Simulation summary

| compound | symmetry | system | theory | remark | result |
|---|---|---|---|---|---|
| bare InN(10-10) | - | reaction Zn (adatom) + In (top layer) → Zn (top layer) + In (adatom) (incorporation of an adatom), A = 1.61 nm² per surface cell | r²SCAN+rVV10 | - | Bader charge of the Zn atom (as an adatom) 0.38 e; Bader charge of the Zn atom (in the top layer) 1.04 e |
| clean (10-10) facet of wurtzite-structure ZnO | - | top Zn atom (originally bonded to 3 O) carrying 2 Cl and 1 CO (the surface has 2 H on its O atoms), surface area of 1.34 nm² per cell | r²SCAN+rVV10 | a state may be metastable | Bader atomic charge of Zn 1.27 e; total Bader charge of the ligands -1.24 e; displacement of the Zn atom away from the surface 1.79 Å; minimum bond length of the Zn atom to the surface 2.02 Å; residual coordination number of the Zn atom to the surface 2 |
| clean AlN(10-10) | - | reaction Zn (adatom) + Al (top layer) → Zn (top layer) + Al (adatom) (incorporation of an adatom), 1.23 nm² cell | r²SCAN+rVV10 | - | Bader charge of the Zn atom (as an adatom) -0.03 e; Bader charge of the Zn atom (in the top layer) 1.08 e |
| rhombohedral yttrium oxyfluoride | - | Zn_Y | r2SCAN | - | net atomic charge of Zn from Bader analysis, defect charge state +1 1.42 e; net atomic charge of Zn from Bader analysis, defect charge state -1 1.33 e |
| wurtzite cadmium selenide | No. 186 | Znᵢ | r²SCAN+rVV10 | the guest may have taken a host atom's site | net atomic charge of Zn from Bader analysis, defect charge state +2 0.84 e |
| alpha-silicon nitride | - | Zn_Si, Wyckoff 6c, CN = 4 (N), d_avg = 1.73 Å | r2SCAN | this charge state isn't settled | net atomic charge of Zn from Bader analysis, defect charge state -4 1.18 e |
| molybdenite (molybdenum disulfide) | No. 194 | Zn_Mo | r²SCAN+rVV10 | - | net atomic charge of Zn from Bader analysis, defect charge state 0 0.96 e; net atomic charge of Zn from Bader analysis, defect charge state -1 0.97 e; net atomic charge of Zn from Bader analysis, defect charge state -2 0.97 e |